According to r²SCAN, intrinsic part, bands filled at 300 K, In₄Bi₃ (space group P2₁/m) has a σSH (r2SCAN, spin ∥ spin current) of 184 ħ/e S/cm and a spin Hall conductivity (r2SCAN) of 612 ħ/e S/cm.